At the r2SCAN+rVV10 level, a sheet of NbF4 [I4/mmm] (2 layers) (remark: doubtful: the average over energy may be far from the value at the Fermi level itself, and can even change the other way) shows a density of states within about 0.2 eV of the Fermi level of 0.345 states/eV per atom. According to HISS, a (10-11)-oriented surface of Ta6Al7 [R-3m] (13.1 Å slab) has a density of states within about 0.2 eV of the Fermi level of 0.467 states/eV per atom. At the r2SCAN+rVV10 level, Zr5AgIn4 [P4/mmm] shows a density of states within about 0.2 eV of the Fermi level of 0.589 states/eV per atom. According to AM05, a (0001) film of Cu3Sn (about 8 Å thick, with Al for the outermost Sn) has a density of states within about 0.2 eV of the Fermi level of 0.454 states/eV per atom. According to HSEsol, Fe4Co [Fmmm] has a density of states within about 0.2 eV of the Fermi level of 0.416 states/eV per atom, a spin polarisation near the Fermi level of -51.94 % and a largest spin moment on one atom of 2.994 μB. According to r2SCAN+SOC, PtCu4 [I4/mmm] has a density of states within about 0.2 eV of the Fermi level of 0.330 states/eV per atom. According to r2SCAN+D3(BJ)+SOC, a (1 1 1)-oriented surface of L12 Pt3In (11.5 Å slab) has a density of states within about 0.2 eV of the Fermi level of 0.752 states/eV per atom. At the HISS level, a (0 1 0)-oriented surface of Pt5NiGe4 [Amm2] (6.9 Å slab) (remark: doubtful) shows a density of states within about 0.2 eV of the Fermi level of 0.303 states/eV per atom. At the HSEsol level, a (1 1 0)-oriented surface of AuCd-type MoPt (7.0 Å slab) shows a density of states within about 0.2 eV of the Fermi level of 0.714 states/eV per atom. According to HSE03, a (1 0 0)-oriented surface of TaCo2Al5 [I4/mmm] (7.8 Å slab) has a density of states within about 0.2 eV of the Fermi level of 0.523 states/eV per atom. According to LDA, the (010) surface of Ca2GaAl2 [C2/m] (6.7 Å film) has a density of states within about 0.2 eV of the Fermi level of 0.501 states/eV per atom. At the PBEsol level, a (1 0 0)-oriented surface of Hf2Ir [I4/mmm] (8.1 Å slab) shows a density of states within about 0.2 eV of the Fermi level of 1.065 states/eV per atom. According to r²SCAN, the (11-20) surface of Co3Cu5 [R-3m] (3.7 Å film) has a density of states within about 0.2 eV of the Fermi level of 0.575 states/eV per atom and a largest spin moment on one atom of 2.094 μB. At the HISS+SOC level, the (101) surface of TaRh [P4/mmm] (18.2 Å film) shows a density of states within about 0.2 eV of the Fermi level of 0.564 states/eV per atom. At the LDA level, a (10-10)-oriented surface of RhSn [P63/mmc] (10.1 Å slab) (remark: doubtful) shows a density of states within about 0.2 eV of the Fermi level of 0.321 states/eV per atom. According to LDA, MgZr2Au3 [P4/mmm] has a density of states within about 0.2 eV of the Fermi level of 0.764 states/eV per atom. According to vdW-DF-cx, a film, in (101) orientation, of VMo4Si3 (thickness: approx. 11 Å, indexing: ordered cell, substitution: W for outermost Mo) has a density of states within about 0.2 eV of the Fermi level of 0.835 states/eV per atom. According to BLYP, a (1 1 0)-oriented surface of HfPd2Au [P4/mmm] (12.1 Å slab) has a density of states within about 0.2 eV of the Fermi level of 0.411 states/eV per atom. According to TASK, a (0001)-oriented surface of D019 Co3Pt [P63/mmc] (4.1 Å slab) has a density of states within about 0.2 eV of the Fermi level of 0.755 states/eV per atom, a spin polarisation near the Fermi level of -71.36 % and a largest spin moment on one atom of 2.159 μB. At the r²SCAN level, the (100) surface of Mn2GaGe [I4mm] (5.4 Å film) shows a density of states within about 0.2 eV of the Fermi level of 0.575 states/eV per atom, a spin polarisation near the Fermi level of -10.29 % and a largest spin moment on one atom of 3.638 μB. At the HISS level, an atomically thin sheet of InBi2Te4 [R-3m] (2L) shows a density of states within about 0.2 eV of the Fermi level of 0.393 states/eV per atom. According to HSE06, a (1 0 0)-oriented surface of NbSn2 [I4/mmm] (9.1 Å slab) has a density of states within about 0.2 eV of the Fermi level of 0.589 states/eV per atom. According to PBEsol, a (11-20)-oriented surface of Gd2CCl [R-3m] (7.3 Å slab) has a density of states within about 0.2 eV of the Fermi level of 0.716 states/eV per atom, a spin polarisation near the Fermi level of -37.21 % and a largest spin moment on one atom of 6.951 μB. According to r2SCAN+SOC, a (1 1 0)-oriented surface of Zr4WZn3 [P4/mmm] (11.8 Å slab) has a density of states within about 0.2 eV of the Fermi level of 0.819 states/eV per atom.